Simulation summary

At the PET-OMAD-S (machine-learned potential) level, Nb_{W} in WMoO₆ (space group P4mm) (1 in 4) shows an energy of substitution of -0.15 eV.